Computed values

4H-silicon carbide, complex of As substituting for Si and Cl substituting for C, 4H, q = +1, Cs symmetry by HSE06 at r2SCAN's lattice => average distance between the defect Cl atom and 2 neighboring Si atoms 2.205 Å